Relaxed structures from a DFT study of these cases:
- HfCl4 adsorbed on a full inhibitor layer of octylphosphonic acid (bound by OctPO3H2 + OH* → PC8H17O3* + H* + H2O; 5.0 per nm²) on amorphous HfO2 with 6.7 OH per nm²
- the reaction [C8H17O3P]* + HfCl4 → Cl* + [C8H17O3P]HfCl3* at a full inhibitor layer of octylphosphonic acid (bound by OctPO3H2 + OH* → PC8H17O3* + H* + H2O; 5.0 per nm²) on amorphous HfO2 with 6.7 OH per nm²
- the reaction HfCl4 → HfCl3* + Cl* at a full inhibitor layer of octylphosphonic acid (bound by OctPO3H2 + OH* → PC8H17O3* + H* + H2O; 5.0 per nm²) on amorphous HfO2 with 6.7 OH per nm²
- the reaction O-H* + HfCl4 → O-HfCl3* + HCl at a full inhibitor layer of octylphosphonic acid (bound by OctPO3H2 + OH* → PC8H17O3* + H* + H2O; 5.0 per nm²) on amorphous HfO2 with 6.7 OH per nm²
- HfCl4 adsorbed on a full inhibitor layer of octylphosphonic acid (bound by OctPO3H2 + OH* → PC8H17O3* + H* + H2O; 5.0 per nm²), less one molecule per cell, on amorphous HfO2 with 6.7 OH per nm²
- the reaction O-H* + HfCl4 → O-HfCl3* + HCl at a full inhibitor layer of octylphosphonic acid (bound by OctPO3H2 + OH* → PC8H17O3* + H* + H2O; 5.0 per nm²), less one molecule per cell, on amorphous HfO2 with 6.7 OH per nm²
- the reaction [C8H17O3P]H* + HfCl4 → [C8H17O3P]HfCl3* + HCl at a full inhibitor layer of octylphosphonic acid (bound by OctPO3H2 + OH* → PC8H17O3* + H* + H2O; 5.0 per nm²), less one molecule per cell, on amorphous HfO2 with 6.7 OH per nm²

They can include metastable forms and reference structures, such as a clean host or a free molecule. Learned potentials proposed many of the starting structures, and made any amorphous part.

A slab (C48Cl4H116Hf29O75P6), relaxed in r2SCAN+rVV10 with the first 49 atoms held:
278
Lattice="11.0452 0 0 -0.3012 10.8186 0 0 0 40" pbc="T T F"
H 3.936 6.808 6
O 4.147 7.473 6.655
H 0.503 1.544 7.021
H 2.618 3.776 7.005
O 1.034 0.885 7.479
O 1.971 3.436 7.627
H 6.892 8.544 7.691
O 1.544 9.102 7.87
O 9.528 8.735 8.066
Hf 3.057 7.979 8.209
H 4.377 10.627 8.22
O 2.018 6.307 8.3
O 4.565 9.685 8.312
O 6.901 8.257 8.61
Hf -0.088 9.996 8.559
O 10.165 4.413 8.75
Hf 2.333 1.742 8.914
O 4.261 1.958 8.916
Hf 1.026 4.792 8.981
H 6.879 6.044 8.958
O 9.872 0.572 9.287
O 6.962 5.309 9.578
O 7.571 2.533 9.751
Hf 8.725 8.243 9.782
O 1.72 0.124 9.932
Hf 5.617 9.168 10.042
O 1.548 3.061 10.13
Hf 8.717 4.309 10.109
O 3.958 7.954 10.117
Hf 5.618 2.347 10.356
O 9.403 6.454 10.389
O 10.53 9.066 10.431
O 5.564 0.263 10.567
Hf 8.797 1.012 10.78
O 7.66 9.826 10.836
O 0.983 5.385 10.872
O 5.046 4.194 10.951
O 6.887 7.56 10.973
O 9.74 2.813 11.216
Hf 6.206 5.764 11.69
O 1.466 8.172 11.661
Hf 0.733 10.249 11.7
Hf -0.152 6.857 11.828
Hf 0.517 3.438 11.92
O 7.726 4.499 11.956
O 4.279 2.079 12.061
O 6.846 1.814 12.203
Hf 3.387 7.977 12.179
O 5.192 9.052 12.168
O 9.953 0.2 12.242
O 1.01 1.488 12.418
O 4.208 6.1 12.385
O 2.786 10.092 12.507
O 10.309 5.031 12.592
Hf 5.281 0.35 12.706
Hf 4.003 3.961 12.743
O 9.422 8.111 12.746
Hf 7.392 8.677 12.732
O 2.099 3.903 13.223
O 6.858 6.831 13.395
O 6.74 10.419 13.478
Hf 7.382 3.116 13.654
O 0.425 9.932 13.698
O 5.616 4.229 13.902
Hf 10.678 1.089 13.965
O 0.373 6.853 13.993
O 8.786 1.786 14.3
O -0.051 3.158 14.271
O 2.932 8.015 14.252
O 4.203 0.296 14.445
Hf 10.177 5.146 14.581
Hf 2.265 9.893 14.58
O 8.203 4.766 14.681
Hf 10.094 8.577 14.702
O 6.341 1.661 14.765
O 7.914 8.722 14.832
H 4.685 7.062 14.852
Hf 7.85 0.138 15.254
O 1.434 1.193 15.297
O 3.829 2.923 15.35
Hf 1.81 3.47 15.333
O 3.04 5.279 15.282
O 9.586 10.514 15.267
O 5.3 6.606 15.446
Hf 7.419 6.706 15.394
O 9.465 6.83 15.641
Hf 1.748 6.828 15.778
O 0.812 8.698 15.841
O 0.637 5.019 15.908
Hf 4.843 4.689 15.993
Hf 4.844 1.257 16.099
H 1.207 0.973 16.214
O 5.873 10.519 16.495
O 3.008 10.38 16.575
O 6.147 3.034 16.835
O 6.814 5.266 16.921
O 3.199 7.931 16.954
O 8.303 0.862 17.216
O 7.103 7.763 17.165
O 8.728 3.714 17.329
O 1.907 3.04 17.434
H 6.219 10.219 17.382
P 7.247 3.9 17.549
H 0.878 9.098 17.489
P 2.933 9.248 17.648
H 9.841 2.676 17.722
O 1.1 6.629 17.821
O 3.986 1.763 17.937
O 10.391 1.888 18.033
Cl 4.067 5.37 18.14
H 9.812 5.04 18.203
O 1.489 9.3 18.249
O 9.966 10.283 18.168
P 9.359 0.731 18.278
H 9.561 9.432 18.493
P 2.716 2.366 18.55
P 7.276 8.231 18.584
H 1.184 0.519 18.802
H 9.196 7.158 18.805
H 4.97 9.227 18.789
O 6.969 9.681 18.755
O 10.013 5.744 18.861
O 8.838 8.072 18.949
H 4.177 10.756 18.879
C 4.007 9.683 18.984
P 0.492 6.189 19.119
H 6.573 2.622 19.328
C 6.843 3.686 19.287
C 1.804 1.113 19.462
H 5.898 4.207 19.47
H 5.389 7.136 19.463
O 3.175 3.255 19.719
H 6.826 6.214 19.695
H 2.614 0.462 19.785
O 1.196 5.041 19.825
C 6.428 7.224 19.787
H 0.053 8.439 19.814
H 7.624 0.818 19.869
C 8.71 0.848 19.952
H 8.852 3.588 20.116
H 8.993 1.834 20.316
C 0.37 7.523 20.305
C 7.868 3.986 20.378
C 3.552 9.368 20.403
H -0.036 1.525 20.531
H 8.037 5.057 20.482
H 2.479 9.527 20.52
H 1.423 7.683 20.564
H 3.711 8.31 20.597
H 8.574 9.63 20.633
C 1.034 1.529 20.723
H 1.184 2.583 20.989
C 8.865 10.62 20.969
H 9.952 10.601 21.047
C 6.529 7.751 21.238
H 5.369 10.18 21.237
H 4.308 0.443 21.349
Hf 2.519 4.326 21.256
H 7.202 8.607 21.299
C 4.293 10.205 21.442
H 9.67 7.794 21.536
H 5.556 8.129 21.523
H 7.166 2.35 21.593
H 10.323 6.171 21.627
Cl 3.724 6.261 21.633
C 10.603 7.227 21.579
C 7.366 3.423 21.701
H 0.784 10.455 21.744
C 1.387 0.674 21.942
H 6.384 3.855 21.916
H 2.474 0.659 22.032
H 6.419 5.779 22.052
H 8.02 6.475 22.063
C 6.967 6.7 22.248
H 7.475 0.035 22.28
C 8.569 0.094 22.339
H 8.795 1.129 22.609
Cl 3.89 3.011 22.72
H 9.238 3.124 22.742
Cl 0.771 4.426 22.847
H 1.325 7.108 22.784
C 0.341 7.581 22.842
C 8.285 3.65 22.89
H 0.533 8.66 22.86
C 4.008 9.698 22.851
H 8.556 4.708 22.96
H 4.438 8.699 22.971
H 2.927 9.552 22.971
C 0.832 1.164 23.275
H 10.784 1.225 23.256
H 8.436 8.975 23.253
H 1.183 2.181 23.419
C 8.776 9.996 23.44
H 9.868 9.958 23.399
C 6.782 7.065 23.733
H 5.874 0.016 23.796
H 4.297 0.732 23.946
H 6.7 8.152 23.853
H 5.455 5.386 24.048
H 10.327 6.132 24.025
C 4.518 10.59 23.97
C 10.715 7.149 24.14
H 7.393 2.145 24.151
C 7.639 3.213 24.197
H 4.666 6.93 24.219
H 6.676 3.726 24.307
H 7.692 6.776 24.272
H 9.849 7.78 24.347
H 2.392 0.23 24.381
C 5.598 6.399 24.438
H 0.591 10.153 24.443
C 1.31 0.347 24.468
C 8.339 10.455 24.827
H 7.246 10.539 24.856
H 9.02 0.652 24.993
H 1.541 6.647 25.073
H 9.461 2.986 25.336
C 0.618 7.18 25.334
C 4.357 9.945 25.342
H 1.009 3.114 25.431
C 8.489 3.493 25.427
H 5.079 9.126 25.448
H 3.366 9.474 25.409
H 2.607 2.421 25.497
H 8.718 4.566 25.473
H 0.916 8.218 25.542
C 1.027 0.988 25.826
H 8.358 8.558 25.846
C 5.786 6.326 25.948
H 9.876 9.434 25.949
H 10.992 1.03 26.017
C 1.621 2.39 25.977
C 8.786 9.56 25.976
H 6.72 5.792 26.171
H 4.528 4.615 26.269
H 5.799 0.595 26.422
H 4.078 0.903 26.397
H -0.11 5.483 26.436
H 3.695 6.15 26.387
H 5.915 7.337 26.36
C 4.822 0.103 26.498
H 1.445 0.337 26.606
C 0.019 6.562 26.593
H 7.632 1.982 26.687
C 7.805 3.064 26.718
C 4.626 5.638 26.655
H 6.81 3.524 26.764
H 10.058 6.968 26.76
C 8.379 10.098 27.342
C 1.747 2.824 27.431
H 7.298 10.278 27.351
H 9.154 0.255 27.503
H 2.107 3.853 27.51
H 1.876 6.412 27.668
C 0.864 6.797 27.839
H 0.783 2.77 27.945
H 9.585 2.952 27.945
C 4.375 10.251 27.856
H 2.444 2.18 27.975
C 8.599 3.426 27.963
H 8.759 4.506 28.026
H 0.977 7.877 27.994
H 5.119 9.459 27.986
H 3.388 9.789 27.957
C 4.788 5.613 28.168
H 8.256 8.184 28.353
H 5.715 5.107 28.454
H 9.827 8.972 28.498
C 8.749 9.153 28.477
H 4.829 6.629 28.572
H 4.8 0.142 28.676
H 3.962 5.094 28.659
H 8.093 3.106 28.876
H 0.189 5.072 28.963
C 0.276 6.154 29.087
H 10.321 6.543 29.294
H 8.458 9.554 29.449
H 0.896 6.34 29.967

A slab (C48H116Hf28O75P6), relaxed in r2SCAN+rVV10 with the first 49 atoms held:
273
Lattice="11.0452 0 0 -0.3012 10.8186 0 0 0 37.5" pbc="T T F"
H 3.936 6.808 6
O 4.147 7.473 6.655
H 0.503 1.544 7.021
H 2.618 3.776 7.005
O 1.034 0.885 7.479
O 1.971 3.436 7.627
H 6.892 8.544 7.691
O 1.544 9.102 7.87
O 9.528 8.735 8.066
Hf 3.057 7.979 8.209
H 4.377 10.627 8.22
O 2.018 6.307 8.3
O 4.565 9.685 8.312
O 6.901 8.257 8.61
Hf -0.088 9.996 8.559
O 10.165 4.413 8.75
Hf 2.333 1.742 8.914
O 4.261 1.958 8.916
Hf 1.026 4.792 8.981
H 6.879 6.044 8.958
O 9.872 0.572 9.287
O 6.962 5.309 9.578
O 7.571 2.533 9.751
Hf 8.725 8.243 9.782
O 1.72 0.124 9.932
Hf 5.617 9.168 10.042
O 1.548 3.061 10.13
Hf 8.717 4.309 10.109
O 3.958 7.954 10.117
Hf 5.618 2.347 10.356
O 9.403 6.454 10.39
O 10.53 9.066 10.431
O 5.564 0.263 10.567
Hf 8.797 1.012 10.78
O 7.66 9.826 10.836
O 0.983 5.385 10.872
O 5.046 4.194 10.951
O 6.887 7.56 10.973
O 9.74 2.813 11.216
Hf 6.206 5.764 11.69
O 1.466 8.172 11.661
Hf 0.733 10.249 11.7
Hf -0.152 6.857 11.828
Hf 0.517 3.438 11.92
O 7.726 4.499 11.956
O 4.279 2.079 12.061
O 6.846 1.814 12.203
Hf 3.387 7.977 12.179
O 5.192 9.052 12.168
O 9.972 0.201 12.225
O 1.039 1.488 12.408
O 4.22 6.102 12.384
O 2.781 10.081 12.52
O 10.274 5.037 12.562
Hf 5.292 0.35 12.709
Hf 4.027 3.948 12.748
O 9.402 8.117 12.736
Hf 7.38 8.669 12.738
O 2.114 3.991 13.164
O 6.844 6.83 13.434
O 6.76 10.427 13.469
Hf 7.384 3.129 13.653
O 0.424 9.92 13.693
Hf 10.687 1.083 13.937
O 5.635 4.279 13.913
O 0.34 6.862 13.975
O -0.059 3.154 14.153
O 8.789 1.797 14.278
O 2.942 7.998 14.288
O 4.234 0.206 14.464
Hf 10.121 5.159 14.541
Hf 2.257 9.861 14.603
O 6.323 1.658 14.707
Hf 10.083 8.578 14.685
O 8.157 4.755 14.771
O 7.892 8.733 14.842
H 4.623 7.119 14.972
Hf 7.87 0.159 15.244
O 1.459 1.195 15.241
O 3.855 2.924 15.179
Hf 1.799 3.461 15.194
O 9.585 10.516 15.233
O 3.019 5.293 15.375
Hf 7.384 6.746 15.449
O 5.25 6.65 15.551
O 9.431 6.837 15.601
O 0.593 4.972 15.797
Hf 1.674 6.799 15.819
O 0.795 8.684 15.838
Hf 4.863 1.252 16.047
Hf 4.827 4.675 15.963
H 1.232 1.071 16.181
O 3.018 10.302 16.625
O 5.946 10.626 16.555
O 6.184 3.034 16.781
O 8.464 1.02 17.134
O 6.645 5.325 17.058
O 1.99 3.052 17.21
O 3.083 7.863 17.176
O 7.169 7.896 17.211
H 0.704 9.236 17.544
H 6.254 10.36 17.475
O 10.879 1.71 17.627
O 8.591 3.785 17.595
P 7.106 3.937 17.655
P 2.797 9.241 17.747
O 1.011 6.432 17.765
O 4.063 1.838 17.864
O 3.986 4.369 17.874
H 10.969 2.63 17.988
O 9.922 10.239 18.037
P 9.629 0.863 18.063
H 9.22 5.078 18.088
P 3.192 3.076 18.15
O 1.329 9.397 18.286
O 9.658 5.941 18.425
H 9.434 9.515 18.514
P 7.204 8.382 18.64
P 0.154 5.682 18.786
H 9.088 7.307 18.822
O 6.877 9.83 18.844
O 0.322 4.215 18.992
H 3.887 0.034 19.145
O 8.719 8.192 19.143
H 4.747 9.563 19.128
H 5.196 7.298 19.201
C 3.679 9.764 19.209
C 6.544 3.744 19.37
H 5.582 4.253 19.45
H 6.317 2.672 19.451
H 6.576 6.333 19.618
C 9.254 1.317 19.742
C 6.179 7.343 19.685
H 1.688 2.44 19.798
H 9.476 2.385 19.788
H 8.18 1.176 19.889
C 2.713 2.814 19.862
H 0.088 7.686 20.021
H 3.346 1.977 20.17
C 0.4 6.665 20.27
H 8.427 3.652 20.45
H 1.484 6.73 20.413
C 7.467 4.16 20.519
H 7.712 5.222 20.468
H 1.996 9.265 20.477
C 3.086 9.284 20.539
H 2.244 4.78 20.629
H 0.073 0.681 20.662
C 10.039 0.577 20.827
H 3.403 8.258 20.752
H 9.516 10.324 20.783
C 2.789 3.889 20.938
H 3.831 4.18 21.106
C 6.051 7.823 21.137
H 5.534 8.781 21.13
H 8.027 8.653 21.34
H 9.683 6.146 21.394
H 3.385 0.387 21.48
C 10.766 6.187 21.543
H 5.401 7.121 21.673
C 3.486 10.208 21.685
H 4.575 10.333 21.72
H 0.038 5.163 21.774
H 6.566 2.787 21.913
C 6.82 3.856 21.869
H 5.866 4.394 21.941
C 7.352 8.012 21.911
H 7.868 7.052 22.016
H 1.118 3.144 22.053
C 9.64 1.135 22.186
H 9.917 2.195 22.228
C 2.19 3.311 22.218
H 8.544 1.11 22.252
H 2.618 2.314 22.384
H 10.776 8.131 22.459
C 0.064 7.113 22.701
H 1.158 7.177 22.778
H 8.649 3.713 23.005
H 7.909 5.293 23.039
C 2.981 9.754 23.047
C 7.681 4.223 23.07
H 1.884 9.801 23.064
H 3.238 8.699 23.208
H 6.738 9.646 23.172
C 7.158 8.638 23.289
H 9.789 10.154 23.28
C 10.207 0.418 23.403
H 1.94 5.117 23.385
H 0.24 0.607 23.49
C 2.39 4.122 23.489
H 3.463 4.281 23.65
H 8.146 8.779 23.745
H 3.748 0.84 23.933
H 5.242 7.883 23.968
C 10.546 6.703 24.054
H 9.461 6.861 24.076
H 10.696 5.626 24.209
H 6.583 6.787 24.237
C 3.553 10.594 24.181
C 6.296 7.846 24.267
H 4.633 10.412 24.252
C 7.026 3.893 24.405
H 6.028 4.351 24.445
H 8.409 0.723 24.522
H 6.863 2.809 24.476
H 0.718 3.211 24.476
C 9.488 0.865 24.671
C 1.779 3.401 24.688
H 9.63 1.946 24.804
H 2.247 2.412 24.777
H 0.096 8.549 24.992
H 1.239 7.243 25.181
C 0.164 7.472 25.189
H 8.855 3.957 25.547
C 2.903 10.333 25.531
H 1.836 10.587 25.471
C 7.838 4.366 25.604
H 7.957 5.457 25.555
C 6.438 8.363 25.693
H 6.207 9.436 25.717
H 3.752 5.21 25.803
H 2.94 9.26 25.759
H 9.455 9.88 25.807
C 9.895 0.142 25.944
C 1.898 4.126 26.023
H 1.331 5.062 25.985
H 7.49 8.28 25.997
H 10.965 0.292 26.138
H 3.954 3.547 26.309
H 3.848 1.364 26.405
H 4.513 7.747 26.428
C 3.329 4.436 26.453
H 5.78 6.56 26.648
C 10.649 7.169 26.57
H 9.603 7.5 26.629
H 4.905 0.013 26.741
C 3.85 0.3 26.664
H 10.622 6.083 26.728
C 5.567 7.633 26.707
H 1.421 3.513 26.798
H 8.02 0.49 26.922
C 7.217 3.994 26.943
H 7.141 2.903 27.017
H 6.189 4.368 26.975
C 9.087 0.598 27.152
H 9.255 1.669 27.315
H 1.466 7.565 27.555
H 0.354 8.913 27.575
C 0.408 7.825 27.685
C 3.403 4.89 27.904
C 3.162 0.098 28.005
H 2.117 0.417 27.959
H 9.026 4.165 28.129
C 8.001 4.545 28.126
H 8.061 5.636 28.077
H 2.785 5.777 28.068
C 5.781 8.123 28.132
H 4.422 5.136 28.207
H 5.573 9.193 28.215
H 8.925 9.574 28.274
H 2.869 9.863 28.296
H 6.816 7.966 28.448
C 9.109 10.641 28.42
H 3.035 4.108 28.574
H 10.16 10.756 28.699
H 3.65 0.668 28.798
H 5.133 7.603 28.84
H 7.543 4.277 29.079
C -0.051 7.412 29.076
H 0.062 6.334 29.217
H 9.94 7.653 29.232
H 8.802 0.153 29.264
H 0.523 7.915 29.856

A slab (C40Cl4H99Hf29O73P5), relaxed in r2SCAN+rVV10 with the first 49 atoms held:
250
Lattice="11.0452 0 0 -0.3012 10.8186 0 0 0 37.5" pbc="T T F"
H 3.936 6.808 6
O 4.147 7.473 6.655
H 0.503 1.544 7.021
H 2.618 3.776 7.005
O 1.034 0.885 7.479
O 1.971 3.436 7.627
H 6.892 8.544 7.691
O 1.544 9.102 7.87
O 9.528 8.735 8.066
Hf 3.057 7.979 8.209
H 4.377 10.627 8.22
O 2.018 6.307 8.3
O 4.565 9.685 8.312
O 6.901 8.257 8.61
Hf -0.088 9.996 8.559
O 10.165 4.413 8.75
Hf 2.333 1.742 8.914
O 4.261 1.958 8.916
Hf 1.026 4.792 8.981
H 6.879 6.044 8.958
O 9.872 0.572 9.287
O 6.962 5.309 9.578
O 7.571 2.533 9.751
Hf 8.725 8.243 9.782
O 1.72 0.124 9.932
Hf 5.617 9.168 10.042
O 1.548 3.061 10.13
Hf 8.717 4.309 10.109
O 3.958 7.954 10.117
Hf 5.618 2.347 10.356
O 9.403 6.454 10.39
O 10.53 9.066 10.431
O 5.564 0.263 10.567
Hf 8.797 1.012 10.78
O 7.66 9.826 10.836
O 0.983 5.385 10.872
O 5.046 4.194 10.951
O 6.887 7.56 10.973
O 9.74 2.813 11.216
Hf 6.206 5.764 11.69
O 1.466 8.172 11.661
Hf 0.733 10.249 11.7
Hf -0.152 6.857 11.828
Hf 0.517 3.438 11.92
O 7.726 4.499 11.956
O 4.279 2.079 12.061
O 6.846 1.814 12.203
Hf 3.387 7.977 12.179
O 5.192 9.052 12.168
O 9.969 0.223 12.211
O 1.035 1.497 12.414
O 4.213 6.088 12.389
O 2.759 10.063 12.504
O 10.283 5.04 12.569
Hf 5.325 0.363 12.735
Hf 3.997 3.954 12.747
Hf 7.415 8.649 12.742
O 9.405 8.101 12.808
O 2.088 3.974 13.209
O 6.817 6.803 13.402
O 6.818 10.397 13.468
Hf 7.334 3.094 13.682
O 0.407 9.929 13.694
Hf 10.67 1.095 13.924
O 5.586 4.224 13.958
O 0.371 6.849 13.985
O -0.078 3.161 14.183
O 2.979 7.976 14.275
O 4.207 0.185 14.435
O 8.75 1.819 14.389
Hf 10.142 5.132 14.55
O 6.229 1.559 14.616
Hf 2.237 9.852 14.58
O 8.144 4.74 14.736
Hf 10.12 8.562 14.822
O 7.806 8.652 14.927
H 4.673 7.069 15.007
O 9.509 10.492 15.069
O 3.745 2.875 15.239
Hf 7.833 0.148 15.259
O 1.374 1.211 15.312
Hf 1.75 3.444 15.261
Hf 7.394 6.666 15.339
O 3.054 5.257 15.385
O 5.291 6.614 15.605
O 9.427 6.761 15.585
Hf 1.754 6.825 15.72
O 0.628 5.029 15.825
O 0.916 8.687 15.788
Hf 4.844 4.591 16.014
Hf 4.739 1.234 16.056
H 1.014 0.907 16.192
O 5.963 2.886 16.645
O 3.085 10.261 16.589
O 5.933 10.7 16.641
O 6.628 5.279 17.117
O 3.17 7.82 17.164
O 9.676 8.84 17.17
O 8.631 0.134 17.342
O 1.756 3.199 17.433
Cl 9.352 3.164 17.39
H 8.855 8.314 17.383
O 0.206 0.161 17.476
H 6.365 2.974 17.518
O 7.463 7.519 17.485
H 6.364 10.593 17.498
O 0.999 6.637 17.749
P 3.007 9.217 17.737
P 9.634 10.325 17.816
O 3.798 1.76 17.856
O 3.95 4.298 17.878
H 0.994 10.06 18.041
P 3.081 3.063 18.214
P 7.031 6.261 18.234
H 0.453 4.24 18.442
O 1.673 9.451 18.511
H 5.214 9.175 18.669
H 4.909 7.019 18.792
H 4.373 10.708 18.888
O 8.206 5.626 19.015
C 4.264 9.621 18.969
O -0.001 4.79 19.136
P 0.463 6.344 19.092
H 9.372 6.643 19.3
C 5.74 6.643 19.397
O 10.23 7.104 19.52
C 9.657 10.108 19.581
Hf 8.936 3.768 19.695
Cl 7.022 2.359 19.761
H 10.567 9.535 19.779
H 10.143 0.294 19.963
C 2.819 2.99 19.976
H 4.285 5.23 20.042
H 6.137 7.491 19.968
H 8.279 8.489 19.966
H 1.499 1.273 20.057
H 7.586 10.094 20.147
H 3.196 0.894 20.203
H 5.889 4.609 20.162
H 2.543 6.198 20.222
H 2.077 3.735 20.278
C 5.295 5.508 20.331
C 8.486 9.499 20.329
H 3.773 3.284 20.42
C 1.571 6.647 20.444
H 1.71 7.733 20.42
C 3.918 9.291 20.426
C 2.435 1.61 20.507
H 3.996 8.216 20.606
H 2.878 9.564 20.618
Cl 10.413 2.375 20.882
H 5.864 9.846 21.17
H 4.983 0.305 21.252
C 4.814 10.045 21.404
Cl 8.664 4.878 21.825
C 5.332 5.819 21.821
C 1.004 6.204 21.797
C 8.809 9.447 21.825
H 1.014 5.11 21.866
H -0.048 6.496 21.863
H 9.876 9.216 21.942
C 2.332 1.664 22.028
H 4.737 6.715 22.035
H 6.355 6.041 22.131
H 8.22 7.423 22.153
H 0.525 0.543 22.337
H 1.844 2.603 22.319
H 5.291 3.721 22.285
H 8.67 10.445 22.261
H 3.725 4.504 22.38
H 1.666 10.375 22.377
H 3.344 1.716 22.452
H 6.941 8.574 22.472
C 4.789 4.639 22.62
C 8.016 8.404 22.593
C 1.562 0.528 22.683
H 2.816 6.55 22.925
H 1.698 7.901 22.923
C 4.555 9.704 22.866
C 1.752 6.806 22.979
H 4.813 8.655 23.054
H 3.485 9.79 23.085
H 6.399 10.568 23.572
H 5.32 0.817 23.684
C 5.333 10.594 23.827
C 4.94 4.761 24.13
C 8.349 8.363 24.077
C 1.594 0.655 24.199
H 9.431 8.227 24.204
H 1.219 5.236 24.347
C 1.188 6.333 24.313
H 5.998 4.668 24.4
H 7.909 6.286 24.417
H 0.126 6.604 24.376
H 1.32 1.683 24.471
H 4.396 2.716 24.523
H 4.635 5.764 24.452
H 8.115 9.333 24.535
H 2.624 0.519 24.555
H 3.058 3.837 24.598
H 6.532 7.348 24.606
H 0.567 9.483 24.593
H 10.375 10.719 24.638
C 7.606 7.261 24.817
C 4.115 3.718 24.873
C 0.367 10.51 24.925
C 5.149 10.204 25.287
H 3.001 6.677 25.419
H 5.467 9.164 25.431
C 1.931 6.895 25.517
H 1.849 7.989 25.524
H 4.08 10.227 25.539
H 7.283 0.232 26.025
H 5.917 1.324 26.089
C 6.212 0.281 26.255
C 7.825 7.29 26.323
C 4.243 3.769 26.389
C 0.506 10.59 26.44
H 8.891 7.154 26.535
H 3.602 1.728 26.748
H 5.289 3.609 26.673
H 3.986 4.774 26.741
H 7.278 5.231 26.717
H 7.568 8.286 26.702
H 1.538 10.345 26.718
H 0.648 0.807 26.76
H 2.303 2.91 26.835
C 1.431 6.342 26.843
H 1.566 5.253 26.857
H 5.944 6.369 26.875
H 0.35 6.51 26.927
H 10.73 8.632 26.857
H 9.549 9.933 26.948
C 3.355 2.741 27.077
C 7.013 6.234 27.058
C 10.586 9.669 27.17
C 5.675 10.723 27.712
H 6.007 9.701 27.91
H 3.209 6.757 27.975
C 2.133 6.954 28.048
H 2.022 8.045 28.01
H 4.612 10.776 27.96
H 7.175 6.274 28.137
H 3.46 2.774 28.164
H 10.72 9.712 28.253
H 6.511 0.569 28.393
H 1.705 5.341 29.431
C 1.598 6.427 29.371
H 0.535 6.659 29.48
H 2.124 6.862 30.222
